Computed values

An isolated sheet of trigonal S1 Se1 W1 (P-3m1, #164) (5 layers) was studied in PBE+D3(BJ), where its average nearest-neighbour interatomic distance equals 2.452 angstrom, its out-of-plane distance between the outermost atoms equals 28.23 angstrom and its average layer spacing d_avg equals 6.242 angstrom. The (100) surface of ScCuP2 (P4/nmm) (7.2 Å film) was studied in PBE, where its average nearest-neighbour interatomic distance equals 2.378 angstrom, its distance between the top and bottom atomic planes of the slab equals 5.860 angstrom and its shortest interatomic contact equals 2.263 angstrom.